* Σ19 (331)[1-10] symmetric tilt grain boundary in rock-salt HfN: r²SCAN (remark: not checked against measurements) work of separation W_sep to relaxed, clean crystal surfaces 3.17 J m-2, bulk cleavage energy on the grain boundary planes 5.06 J m-2